gas-phase dissociative ionization e⁻ + CoF(iPr-amd) → Co(iPr-amd) + F⁺ + 2 e⁻, iPr-amd: N,N'-diisopropylacetamidinato by B2GP-PLYP-D3(BJ)//ωB97X-D3(BJ) (remark: not checked against measurements; spin-contaminated; an electronic state is unsure) => thermodynamic threshold energy at 0 K 23.39 eV
GeH<sub>2</sub>(OH)-SiH<sub>3</sub> + ClO⁻ intermediate of aqueous Ge-Si bond oxidation (cluster model of SiGe), 3 further explicit waters, etchant at 1 mol/L, multistep oxidation; at this point: adduct by B3LYP-D4/C-PCM => Ge–Si distance to the leaving group 2.396 angstrom
second transition state in the aqueous cleavage of the Si-O bond of Si(OSiH3)(CH3)2-OSiH3 (a cluster model of a low-k organosilicate) by HF2⁻ with NH4⁺, 3 further explicit waters, etchant at 1 mol/L, its parts already together, associative path; at this point: Si-O breaks and 2 H transfers by B3LYP-D4/C-PCM => Si–O distance to the leaving group 1.911 angstrom, abs(ν<sub>imag</sub>) 649 cm-1
thermal ALD of NiSi on Ni/Si-terminated NiSi(111) from Ni(dmap)2, then SiH3N(CH3)2, doses: 10 Pa for 2 s then 100 Pa for 10 s, with 5 s purges, dmap: 1-dimethylamino-2-propoxide by a mean-field microkinetic model on r2SCAN+rVV10//rev-vdW-DF2 (worse than guessing on published processes) (remark: this model missed its lab check; the precursor already loosens a ligand as it lands; the model has no sink for the precursor's carbon, so any that stays limits growth; saturation is unsure, as dense layers rebuild the surface; no growth of NiSi, with solid C favoured; that may be false, as this functional puts deposition too far uphill; not yet steady) => net Ni growth per cycle at 300 °C 0.0071 atoms/nm², net Si growth per cycle at 300 °C 0.014 atoms/nm²
a Si vacancy near the interface of SiO2 on relaxed Si0.25Ge0.75(001), 2.4 Å into the Si0.25Ge0.75 from interface 1, at a site bonded to 2 Ge + 2 Si by TASK (remark: one site in one model; one charge is only metastable; the defect moves or rebonds away from this site; its rebonding leaves an atom further out short of a bond; not converged with the cell's size; the same calculation in HSE06 missed its lab check) => defect transition level (-3/-4) above E<sub>V</sub> of Si<sub>0.25</sub>Ge<sub>0.75</sub> 0.94 eV
polar orthorhombic Hf<sub>0.5</sub>Zr<sub>0.5</sub>O<sub>2</sub> (space group Pca2_1) with 12.5% of the cations replaced by Sc and 6.25% by W, stress-free, one quasi-random Hf13Zr13Sc4W2O64 cell by HSE => one third of the trace of the static dielectric tensor at fixed strain 24.4, clamped static relative permittivity along a (long axis) 20.0, clamped static relative permittivity along b 26.9, polar-axis (c) static dielectric constant, strain-clamped 26.2
product complex of the gas-phase ligand exchange Ni(acac)2 + SiCl<sub>4</sub> → Ni(acac)Cl + SiCl<sub>3</sub>OC(CH<sub>3</sub>)(CHC(CH<sub>3</sub>)(O)), triplet; acac: acetylacetonate by ωB97X-D3(BJ) => scissile Ni–O bond distance 3.15 angstrom, Ni-O Mayer bond order (bond broken by the reaction) 0.00, scissile Si–Cl bond distance 3.86 angstrom, Si-Cl Mayer bond order (bond broken by the reaction) 0.03, Ni–Cl distance (bond formed in the reaction) 2.20 angstrom, Mayer bond order (MBO) of the Ni–Cl bond created during the reaction 0.81
zinc-blende aluminium arsenide (#216), carbon–hydrogen defect pair (C<sub>As</sub>–H<sub>i</sub>), charge -2, C2v symmetry, local vibrational mode: the 2nd highest of 14 by r²SCAN => kinetic energy distribution (KED) fraction for the H atom in the defect 0.96, kinetic energy distribution (KED) fraction for the C atom in the defect 0.03, angle between ⟨100⟩ and the displacement of the defect H atom 1 °
tetragonal rutile tin(IV) oxide, lithium in an interstitial position (Li<sub>i</sub>), charge +1 by r²SCAN => Li–O interatomic distance (4 closest O neighbours) 1.85 angstrom, harmonic lithium–oxygen stretch constant for the 4 closest oxygen atoms 3.9 eV/Å², Li–Sn interatomic distance (4 closest Sn neighbours) 2.64 angstrom, harmonic lithium–tin stretch constant for the 4 closest tin atoms 3.4 eV/Å²
SiHI2 adsorbed on Si-terminated NiSi2(111) precovered with 8.7 Cl per nm², 1.15 nm² cell by RPBE//rev-vdW-DF2 (remark: the same calculation in rev-vdW-DF2 missed its lab check on clean surfaces; the surface itself rearranges; an adsorbed state may be short-lived) => E<sub>form</sub> (ref. HI(g), SiH<sub>4</sub>(g), H<sub>2</sub>(g)) 0.85 eV, coverage-induced change in adsorption energy from the clean surface (positive if weaker) 2.39 eV
•C≡Si3 defect near the interface of SiO<sub>2</sub> on polar-face 4H-SiC in model 3, 0.8 Å into the 4H-SiC from interface 2, the C face, (000-1), of 4H-SiC against SiO2, total charge 0, reaction: C• + H2 → C-H + H by LC-ωPBE (remark: one path at one site in one model; the same calculation in HSE06 missed its lab check) => barrier for the forward reaction 0.27 eV, barrier height for the reverse reaction 0.44 eV, total-energy change from initial to final state -0.17 eV
amorphous Ga-Zn oxide (Ga:Zn = 5:1), O atom (bonded to 2 Ga and 1 Zn; to 3 Ga and 1 Zn without the defect; 3.19 Å from the defect) at an O vacancy holding one H (charge -1; as H on metal; the missing O was bonded to 3 Ga; nearest metals Ga at 1.9 Å, Ga at 2.0 Å, Ga at 2.5 Å, Ga at 2.9 Å and Zn at 3.0 Å) by r²SCAN (remark: such values missed their lab check; a learned potential made the glass; metals trap two of the electrons; includes a lasting rearrangement of the glass) => ¹⁷O quadrupolar coupling constant C_Q 4.37 MHz, electric field gradient asymmetry parameter 0.53
amorphous phase of In-Ga-Zn-O with 10:1:1 cation stoichiometry, O atom (neighbours Ga at 2.00 Å (which has 5 O), In at 2.09 Å (5 O), In at 2.15 Å (5 O), In at 2.36 Å (6 O)), defect-free, quenched sample 6, 1 eV broadening, energy scale calibrated to ZnO's measured peak by r2SCAN with a full core hole (remark: not checked against measurements; a learned potential made the glass) => O K-edge absorption intensity at the top of peak 1 of 2 (as a cross section) 1.02 Mb, absolute height of the 2nd of 2 peaks in the oxygen K-edge absorption spectrum 0.79 Mb
α-phase Al<sub>2</sub>O<sub>3</sub>(0001) surface after hydroxylation, with an areal density of bridging OH of 15.3 nm⁻², reaction O-AlMe(OiPr)* + O3 → O-Al(OiPr)(CH2-OOOH)* (oxidant's insertion; following O-H* + AlMe2(OiPr) → O-AlMe(OiPr)* + CH4; the grafted Al is bonded to one O and one OH of the surface), 1.37 nm² cell by ωB97M-V//r2SCAN+rVV10 (remark: not checked against measurements; other bonds change too) => energy of reaction, from isolated reactants to product -5.43 eV
•O=Hf2 center near the interface of a-HfO<sub>2</sub> with single-layer WS<sub>2</sub>, 1.2 Å into the amorphous HfO2 from interface 2 by TASK (remark: one site in one model; shallow levels aren't counted) => stable charge state q for all Fermi levels in the gap of the WS<sub>2</sub> monolayer -1 e
amorphous phase of In-Ga-Zn-O with 2:3:1 cation stoichiometry, Ga atom (bonded to 4 O; 3.13 Å from the defect) at interstitial H (charge -1; as a hydroxyl; nearest metals Ga at 2.5 Å, In at 2.7 Å, Ga at 2.9 Å, In at 2.9 Å and Ga at 3.1 Å) by r²SCAN (remark: such values missed their lab check; a learned potential made the glass; metals trap two of the electrons, and in HSE06 such forms are almost never as stable as charge +1) => ⁷¹Ga QCC (C_Q) 20.0 MHz, electric field gradient asymmetry parameter 0.65
Ti grain-boundary diffusion in fcc Cu along the Σ5 (210)[001] symmetric tilt boundary by r²SCAN (remark: this method missed its lab check) => energy difference between substitutional Ti and the most stable state of Ti there 0.00 eV, excess energy of the Ti_Cu–V_Cu defect complex over the most favorable Ti state there 0.01 eV, energy of interstitial or interstitialcy Ti above the most favourable Ti configuration there 0.12 eV
HfO<sub>2</sub> (amorphous, 6.7 surface OH per nm²), surface O atom (bonded to H and Hf, and to Si of the adsorbate; 1.3 Å below the adsorbate-free surface's top heavy atom) beside intact adsorbed SiH2, coverage 0.84 per nm² by r2SCAN on r2SCAN+rVV10 geometries (remark: one small patch, and a learned potential made the glass; at best metastable, as a reacted form is lower; a bond of the surface opens) => O Bader charge (ground state) -1.42 e, net Bader charge of the core-ionized oxygen atom, core-hole charge included -0.90 e
wurtzite aluminium nitride (#186), gallium–hafnium defect pair (Ga<sub>Al</sub>–Hf<sub>Al</sub>), charge -1, atom: Ga with 3 N at 2.02 to 2.07 Å, part of the defect by HSE06 ΔSCF on r2SCAN geometries (remark: such values missed their lab check, which had only other elements) => Ga 2p XPS chemical shift vs. Ga on the Al site (q = 0) -1.39 eV
aqueous conversion of [Ru(C2O4)2(H2O)2]²⁻ (octahedral, singlet, ligand bound by 4 carboxyl O) to [Ru(C2O4)2(H2O)3]²⁻ (octahedral, singlet, ligand bound by 3 carboxyl O), balanced by liquid water; ligand, in any protonation state: oxalate by LC-ωPBE-D3(BJ)/SMD//B3LYP-D4 with no outer waters (remark: not checked against measurements) => standard Gibbs energy change (ΔG°, 25 °C) 29.6 kJ/mol
gallium zinc oxide (amorphous, 2 Ga per 1 Zn), O atom (bonded to 2 Ga and 1 Zn; 2.79 Å from the defect) at an O vacancy holding one H (charge +1; as H on metal; the missing O was bonded to 2 Ga and 1 Zn; nearest metals Ga at 1.9 Å, Zn at 2.0 Å, Ga at 2.5 Å, Ga at 2.5 Å and Zn at 3.5 Å) by HSE06 on r2SCAN geometries (remark: such values missed their lab check; a learned potential made the glass; includes a lasting rearrangement of the glass) => ¹⁷O quadrupolar coupling constant C_Q 6.19 MHz
(101) surface of α-cristobalite SiO<sub>2</sub> with a single-silanol density of 4.9 nm⁻², surface O atom (bonded to H and Si, and to Hf of the adsorbate; level with the adsorbate-free surface's top heavy atom) beside the adsorbed product of the step O-Hf(NEtMe)3* + H2S → O-Hf(NEtMe)2(SH)* + HNEtMe (earlier: Hf(NEtMe)4 binds at O-H and loses NEtMe as HNEtMe), coverage 0.61 per nm² by PBEsol ΔSCF on r2SCAN+rVV10 geometries (remark: its lab check passed, but had no case like this; the product may have lower forms) => O 1s binding energy (referenced to the vacuum level of the adsorbate-free surface, calibrated to one measured line) 538.82 eV, O 1s BE shift from the substrate signal 0.88 eV
CH<sub>3</sub>OH* dissociation into CH<sub>3</sub>* and OH* on Mo(110) with 3.6 preadsorbed PF<sub>3</sub> per nm², 1.12 nm² cell by harmonic transition-state theory on r2SCAN+rVV10//rev-vdW-DF2 (remark: the same calculation in rev-vdW-DF2 missed its lab check on clean surfaces' barriers) => decadic logarithm of the forward rate coefficient in s⁻¹ at 200 °C 2.9, decadic logarithm of the forward rate coefficient in s⁻¹ at 300 °C 4.8, decadic logarithm of the forward rate coefficient in s⁻¹ at 400 °C 6.2, lg(k<sub>rev</sub>/s⁻¹) at 300 °C, site-normalised, unit coverages -13.1
gallium zinc oxide (amorphous, 1 Ga per 5 Zn), O atom (bonded to 4 Zn; 3.00 Å from the defect) at an O vacancy holding two H (charge 0; as two H on metals; the missing O was bonded to 4 Zn; nearest metals Zn at 1.6 Å, Zn at 2.1 Å, Zn at 2.1 Å, Zn at 2.7 Å and Zn at 3.5 Å) by r²SCAN (remark: such values missed their lab check; a learned potential made the glass; includes a lasting rearrangement of the glass) => ¹⁷O quadrupolar coupling constant C_Q -2.42 MHz, electric field gradient asymmetry parameter 0.51